Computed values

AgGeO(AsO₄) in C2/c, 300 K / r2SCAN / force from third-order IFCs as % of that from second-order IFCs at classical thermal displacements 15 / Γ_4ph as a percentage of Γ_total for heat-carrying phonons 9 / tunnelling contribution as a percentage of thermal conductivity 14
aluminum(III) oxide (Al₂O₃) in C2/m, 300 K / r2SCAN / force from third-order IFCs as % of that from second-order IFCs at classical thermal displacements 12 / Γ_4ph as a percentage of Γ_total for heat-carrying phonons 13 / tunnelling contribution as a percentage of thermal conductivity 5
ytterbium orthotantalate (YbTaO₄) in P2/c, 600 K / r2SCAN / force from third-order IFCs as % of that from second-order IFCs at classical thermal displacements 20 / Γ_4ph as a percentage of Γ_total for heat-carrying phonons 10 / tunnelling contribution as a percentage of thermal conductivity 15
Mg₂Te₂O₇ in Cm, 600 K / r2SCAN / force from third-order IFCs as % of that from second-order IFCs at classical thermal displacements 20 / Γ_4ph as a percentage of Γ_total for heat-carrying phonons 20 / tunnelling contribution as a percentage of thermal conductivity 31